Calculated properties

Compound; System; Method; Remark; log₁₀ of the net reaction rate per surface site (s⁻¹) at 150 °C, side reactions ignored; log₁₀ of the net reaction rate per surface site (s⁻¹) at 250 °C, side reactions ignored; log₁₀ of the net reaction rate per surface site (s⁻¹) at 350 °C, side reactions ignored
amorphous HfO2 with 6.7 OH per nm²; "reaction O-H* + ZrCp(NMe2)3 → O-Zr(C5H5)(NMe2)2* + HNMe2 (ZrCp(NMe2)3 = (cyclopentadienyl)tris(dimethylamido)zirconium) at a full inhibitor layer of (dimethylamino)trimethylsilane (bound by SiMe3(NMe2) + H* → SiC3H9* + C2H7N; 2.5 per nm²), less one molecule per cell,, 1.19 nm² cell, gas at 10 Pa"; transition-state theory on r2SCAN+rVV10; "not checked against measurements; a higher saddle may lie on the way; an unconfirmed saddle; one patch of a glass that a learned potential made; the separated products may be too high; with estimated vibrations"; -0.5; -1.5; -2.2